Simulation summary

- Au [Fm-3m], (111) surface, 9.3 Å film: rSCAN (remark: doubtful: it includes the strain energy of another functional's geometry) γ_surf 0.7 J/m² [lab value: Au (Fm-3m): mean surface energy 1.4 J/m² (solid-vapor)]
- fully lithiated graphite (LiC6), (10-10)-oriented surface, 3.7-Å-thick slab: r2SCAN meta-GGA (remark: doubtful: it includes the strain energy of another functional's geometry) γ_surf 3.8 J/m²
- Pt3Ge [C2/m], (010) surface, 7.8 Å film: PET-MAD-S 1.6 (machine-learned potential) γ_surf 1.8 J/m²
- ordered Cd0.5Hg0.5Te [P3m1], (11-20)-oriented surface, 4.6-Å-thick slab: PBE+D3 γ_surf 0.2 J/m²
- HfTaNbC3 [I4mm], (110)-oriented surface, 4.5-Å-thick slab: rSCAN (remark: doubtful: it includes the strain energy of another functional's geometry) γ_surf 1.9 J/m²
- TaW3Ag [Cm], (010)-oriented surface, 9.1-Å-thick slab: DFT (PBE) γ_surf 2.5 J/m²
- ordered BeCd0.5Zn0.5Te1.5Se0.5 [Cm], (010)-oriented surface, 8.2-Å-thick slab: DFT (PBEsol) γ_surf 0.4 J/m²
- ordered Ta0.5Nb0.5As0.5P0.5 [Imm2], (010)-oriented surface, 6.8-Å-thick slab: DFT (PBEsol) (remark: doubtful: it includes the strain energy of another functional's geometry) γ_surf 2.7 J/m²
- ordered Hf0.5Ti0.5Si2 [F222], (110)-oriented surface, 8.5-Å-thick slab: DFT (PBE) γ_surf 2.1 J/m²
- V3Si4As2 [C222], (001)-oriented surface, 6.4-Å-thick slab: PET-MAD-S 1.6 (machine-learned potential) γ_surf 2.0 J/m²
- TiGeSi [C2/c], (001)-oriented surface, 6.5-Å-thick slab: DFT (PBE) γ_surf 1.7 J/m²
- ordered Ga0.4Al0.6P0.6As0.4 [R3m], (11-20)-oriented surface, 7.9-Å-thick slab: PBE+D3 (remark: doubtful: it includes the strain energy of another functional's geometry) γ_surf 0.9 J/m²
- Co3Pd2 [I4/mmm], (110)-oriented surface, 5.5-Å-thick slab: DFT (PBE) (remark: doubtful: it includes the strain energy of another functional's geometry) γ_surf 2.0 J/m²
- ZnAsS [Pnma], (010)-oriented surface, 3.7-Å-thick slab: SevenNet-0 (machine-learned potential) γ_surf 0.3 J/m²
- rock-salt TaC [Fm-3m], (001)-oriented surface, 4.5-Å-thick slab: PET-OMat-S (machine-learned potential) γ_surf 1.4 J/m² [lab value: TaC (phase not stated): mean surface energy 1.29 J/m² (1373 K)]
- CsScF4 [I-4m2], (100)-oriented surface, 4.1-Å-thick slab: PET-OMAD-S (machine-learned potential) γ_surf 0.1 J/m²